Computed values

Q: What does r2SCAN give for LiC2Se2 (C2/m)?
A: The formation energy is 0.03 eV/atom.

Q: What does r2SCAN give for TiIrRuSn (I-4m2)?
A: The lowest optical phonon at the zone centre (negative if imaginary) is 130.3 cm⁻¹.